Calculated properties

[RPBE on rescaled r2SCAN geometries] Co (Fm-3m), pair of substitutional manganese atoms on the Co sublattice, 108-site supercell, 2.60 Å apart, on lattice sites 2.48 Å apart, sharing 4 host neighbours, parallel moments (remark: the same calculation in r2SCAN missed its lab check on indium's pairs in Cu and Ag): binding energy (positive for attraction) = -0.053 eV
[LC-ωPBE-D3(BJ)/SMD//B3LYP-D4 with no outer waters] the aqueous conversion of [Ca(NO3)(H2O)6]⁺ (distorted dodecahedral, singlet, ligand bound by 2 O) to [Ca(NO3)(H2O)5]⁺ (pentagonal bipyramidal, singlet, ligand bound by 2 O), balanced by liquid water; ligand, in any protonation state: nitrate (remark: not checked against measurements): change in standard Gibbs free energy at 25 °C = -8.2 kJ mol⁻¹
[r2SCAN] Mn at the Σ9 (114)[1-10] symmetric tilt grain boundary in bcc Mo, substituting for Mo 1.5 Å from the boundary plane, one solute atom per 0.84 nm² (remark: this method missed its lab check): E_seg relative to a substitutional site in bulk Mo (negative if bound) = -0.14 eV
[RPBE] Al3Ru2 (I4/mmm), Ru self-interstitial (Ru_i) (remark: not checked against measurements; uses lower magnetic states in which it wasn't relaxed): effective defect formation energy in the stoichiometric compound at 300 °C = 5.72 eV